Computed values

| formula | space group | method | remark | enthalpy of mixing ΔH_mix from the P3m1 end members InYAl₂N₄ and ScYAl₂N₄ [meV/atom] |
|---|---|---|---|---|
| Sc2InY3Al6N12 | P31m | SCAN | doubtful: it includes the strain energy of another functional's geometry | 3.005 |